{"formula": "AlPb", "sg": "C2/m, no. 12", "xc": "GGA-PBEsol", "volume per atom [Å^3/atom]": 23.8}
{"formula": "Al4In7GaN12", "sg": "P3m1, no. 156", "case": "neutral missing Al atom (VAl) (site 1 of 2), 24-atom supercell, elemental reference states", "xc": "MACE-MPA-0+D3(BJ) (machine-learned potential)", "ΔE_f [eV]": 8.47}
{"formula": "GeSi3O8", "sg": "C2/m", "case": "neutral Si vacancy (site 2 of 2), 36-atom cell, from the pure elements", "xc": "GGA-PBE", "remark": "doubtful: it includes the strain energy of another functional's geometry", "ΔE_f [eV]": 13.37}
{"formula": "LiLa4AuO8", "sg": "Cmmm, no. 65", "case": "neutral Au-on-La antisite defect (AuLa) (site 2 of 2), 28-atom supercell, elemental reference states", "xc": "GGA-PBEsol", "ΔE_f [eV]": 8.57}
{"formula": "chalcopyrite AgAlS2", "sg": "I-42d", "case": "(110) surface, 6.0 Å film", "xc": "PBEsol+D3(BJ)", "ionisation energy [eV]": 6.11}
{"formula": "Fe3CoNi8", "sg": "Pmmm, no. 47", "case": "Au-for-Ni substitution (AuNi) (site 2 of 5), 12.5% Au substitution", "xc": "GGA-PBE", "electronic density of states near the Fermi level (within about 0.4 eV) [states/eV per atom]": 0.930, "spin polarisation near the Fermi level [%]": -61.58, "net spin magnetisation per cell [μB]": 14.72, "largest local magnetic moment (spin contribution) [μB]": 2.921}
{"formula": "Hf", "sg": "Cmcm, no. 63", "xc": "PW91", "electronic density of states near the Fermi level (within about 0.4 eV) [states/eV per atom]": 0.914}
{"formula": "Ti5AlI2", "sg": "I4/mmm, no. 139", "case": "2D sheet, 1-layer-thick film", "xc": "optB88-vdW", "calculated bandgap energy [eV]": 0.00}
{"formula": "Sn2SiC", "sg": "R3m, no. 160", "case": "neutral Li interstitial defect (Li(i)), cell size N_atoms = 28", "xc": "LDA", "maximum host-atom displacement [angstrom]": 0.160}
{"formula": "LaPtGe", "sg": "I41md, no. 109", "case": "(110) face, film thickness 4.6 Å", "xc": "r2SCAN+rVV10", "remark": "doubtful: it includes the strain energy of another functional's geometry", "surface energy per unit area [J/m^2]": 1.24}
{"formula": "BaHgGeSe4", "sg": "Ama2, no. 40", "case": "B-for-Ge substitution (BGe), substitution level 1/4", "xc": "PBE+D3(BJ)", "remark": "doubtful: it includes the strain energy of another functional's geometry", "substitution energy [eV]": 1.39}
{"formula": "Mo3WGe4Si4", "sg": "I4mm, no. 107", "xc": "PET-OMat-S (machine-learned potential)", "polycrystalline shear modulus in the Voigt-Reuss-Hill approximation [GPa]": 139.1, "isotropic Young's modulus in the Voigt–Reuss–Hill (VRH) scheme [GPa]": 330.9, "C11 [GPa]": 390.5, "C12 [GPa]": 51.34, "C13 [GPa]": 83.98, "C33 [GPa]": 377.4}